uncharged aqueous species [Al(C₆H₅O₇)(H₂O)₃], octahedral, singlet, ligand bound by 1 alcohol O and 2 carboxyl O, protonated at carboxyl O; ligand, in any protonation state: citrate by B3LYP-D4/C-PCM with 12 explicit outer waters => mean bond length from Al to the ligand's alcohol O 1.863 Å, mean length of the Al–O bonds to the ligand's carboxyl donors 1.914 angstrom, average Al–O_w bond distance 1.915 angstrom, number of hydrogen bonds accepted from the solute by outer-shell water molecules 7, total number of HBs accepted from the outer solvating waters 7